First-principles data

Q: What does PBEsol ΔSCF on r²SCAN+rVV10 geometries give for an O atom (in HO2; bonded to O, and to C of the surface) of reacted O2 (turned into HO2 (with H from the slab, on C)) on 4H-SiC(000-1), with one H on each top C atom (coverage 1.02 per nm²) (remark: other products may be lower; less sure, as electrons probably drifted into a level that the hole pulls down)?
A: The EB(O 1s) (adsorbate-free surface E_vac = 0, calibrated to one experimental line) is 536.62 eV.

Task: estimate the ωB97M-V//ωB97X-D3(BJ) result for WF6 + GeH4 → WHF5 + GeH3F (gas-phase ligand exchange).
Answer: Eckart tunnelling correction κ for the highest-energy TS at 100 °C 1.1, Eckart tunnelling correction κ for the highest-energy TS at 200 °C 1, Eckart tunnelling correction κ for the highest-energy TS at 300 °C 1 and Eckart tunnelling correction κ for the highest-energy TS at 400 °C 1

Task: estimate the DFT (r2SCAN) result for Sn on Hf's site next to interstitial Li in monoclinic HfO2 (P21/c) (charge +1, atom: Li with 5 O at 1.83 to 2.22 Å, 1 Sn at 2.41 Å and 1 Hf at 2.62 Å, part of the defect).
Answer: ground-state q_Bader(Li) 0.83 e

Task: estimate the rev-vdW-DF2 result for an ordered monolayer of the phosphonic acid C7H9O3P (R-PO(OH)2 → RPO3H* + ½ H2, R = benzyl) on pristine RuAl(110) (grafting density 3.99 molecules/nm², 2 per simulation cell) (remark: this kind of calculation missed its lab check; r2SCAN+rVV10's magnetism here may be an artefact).
Answer: adlayer thickness from the outermost atom of the uncoated surface to that of the adsorbates, disregarding hydrogen 7.9 angstrom

Q: What does r²SCAN molecular dynamics give for one impact of a neutral 25 eV Ar atom on α-quartz SiO2(0001) with 9.7 geminal silanols per nm² after substituting F for 6.3 OH per nm² (incident along the normal, aimed at a point 0.1 Å from the highest Si atom, on a line that passes 1.10 Å from F 0.1 Å above the top and 1.50 Å from O 0.4 Å below the top, slab at 0 K, depths below the host's highest atom, negative above it) (remark: the total energy wasn't well conserved; one trajectory, not a mean)?
A: The net potential-energy increase ΔEp after 81.1 fs is 14.42 eV, the net potential-energy increase ΔEp after 108.1 fs is 13.24 eV, the net potential-energy increase ΔEp after 135 fs is 11.34 eV, the net potential-energy increase ΔEp after 160.3 fs is 11.04 eV, the net potential-energy increase ΔEp after 186.3 fs is 10.81 eV and the net potential-energy increase ΔEp after 226.7 fs is 9.31 eV.

Q: What does HSE06 on r²SCAN geometries give for a Zn atom (neighbours O at 1.89 and 1.90 Å; nearest metal Zn at 2.63 Å; 1.75 Å from the defect) with the most spin in its sphere at an O vacancy with one H 4.0 Å away (charge 0; as H on metal; the missing O was bonded to 1 Ga and 3 Zn; the metals nearest to the vacant site are Zn at 1.6 Å, Zn at 1.7 Å, Zn at 1.8 Å, Zn at 3.5 Å and Zn at 3.5 Å) in In-Ga-Zn oxide (amorphous, 1:3:6 metal atomic ratio) (remark: not checked against measurements; a learned potential made the glass; the isotropic part lacks core polarization; this form is never the stable one in HSE06)?
A: The a_iso(⁶⁷Zn) is 474 MHz, the principal ⁶⁷Zn hyperfine coupling constant of smallest magnitude is 461 MHz, the intermediate-magnitude principal value of the ⁶⁷Zn hyperfine tensor is 465 MHz and the principal value of A(⁶⁷Zn) with the largest magnitude is 496 MHz.

Task: estimate the rev-vdW-DF2 result for SiH3Cl adsorbed on Si-terminated tetragonal WSi2(112) precovered with 9.6 CO per nm² (1.24 nm² cell) (remark: this method missed its lab check on clean surfaces; the surface itself rearranges; the layer rearranges into a lower form than its reference; an adsorbed state may be short-lived; the layer has a lower arrangement that the search missed; the search may have missed a lower arrangement of the layer; may include a further rebuilding of the surface; the layer is metastable).
Answer: Ead (negative = bound) -0.36 eV and ΔΔE_ads vs. clean surface (positive = weaker binding) -0.02 eV

Q: What does detailed balance with unit sticking on r²SCAN+rVV10//rev-vdW-DF2 give for SiH3CH3 on the Mo/Si-terminated (110) surface of tetragonal MoSi2 (remark: the same calculation in rev-vdW-DF2 missed its lab check on binding energies)?
A: The log10(k_des/s⁻¹) at 200 °C is 0.3, the log10(k_des/s⁻¹) at 300 °C is 3.0 and the log10(k_des/s⁻¹) at 400 °C is 4.9.